First-principles data

aluminum (Al) by DFT (LDA) => shear sound speed (polycrystalline) 3.535 km s⁻¹, Debye temperature from elastic wave velocities 469.4 K [experiment: transverse speed of sound = 3.04 km/s (approximate), Debye temperature = 428 K (fcc)]
gallium phosphide (GaP) in R-3m by GFN1-xTB (tight binding) => shear sound speed (polycrystalline) 3.061 km s⁻¹, Debye temperature from elastic wave velocities 353.6 K [experiment: GaP (F-43m): transverse speed of sound = 3.75 km/s; GaP (sphalerite, F-43m): Debye temperature = 446 K]